Within r2SCAN+rVV10//rev-vdW-DF2, the reaction Ir(CH2CHCHCH2)* + O* → Ir* + CH2CHCH(CH2)O* on Ir(100) (remark: the same calculation in rev-vdW-DF2 missed its lab check; the saddle is only one stage's, and another may be higher; DFT didn't follow the whole path) is found to have an activation barrier from the separately adsorbed reactants of 1.79 eV.